DFT results

When the S-H pair (S_N–Hᵢ) in c-boron nitride (charge +1, spin 1/2, about Cs symmetry, nucleus: B with 4 N at 1.53 to 1.59 Å, 2.21 Å from the atom with the most spin, mean of 2 alike) is calculated with DFT-HSE06 (remark: this charge is never the stable one), the e²qQ/h for ¹¹B is -0.45 MHz, the asymmetry parameter η is 0.14, the N↑ − N↓ in the atom's Voronoi cell is 0.020 electrons, the s-projected spin magnetization within the atom's PAW sphere is 0.003 electrons and the l = 1 component of the spin population in the atom's PAW sphere is 0.003 electrons.